First-principles data

[r²SCAN] InScY₂C (P4/mmm, No. 123): DOS-weighted average of E − EF over occupied In 5p states = -1.27 eV, occupation n_2p per C atom = 3.4, DOS-weighted average of E − EF over occupied C 2p states = -2.09 eV